Computed values

NbRu2Ta3W2 in Pmm2 by HSE06 -> mean density of states in a window of roughly ±0.2 eV centred on EF 0.250 states/eV per atom
Ta3WS6 in R3 by r²SCAN (remark: doubtful: the average over energy may be far from the value at the Fermi level itself, and can even change the other way) -> mean density of states in a window of roughly ±0.2 eV centred on EF 0.512 states/eV per atom
Ni4Pd3Pt in I4/mmm by PBEsol -> mean density of states in a window of roughly ±0.2 eV centred on EF 1.556 states/eV per atom, spin polarization near the Fermi level -68.33 %
Ag3Sn2 in C2/m by HSE12s -> mean density of states in a window of roughly ±0.2 eV centred on EF 0.332 states/eV per atom